According to r2SCAN meta-GGA, monoclinic Y₄CoGa (space group C2/c) has a Bader volume averaged over Y sites of 22.0 Å^3, a Bader volume averaged over Co sites of 29.2 Å^3 and a Bader volume averaged over Ga sites of 39.3 Å^3.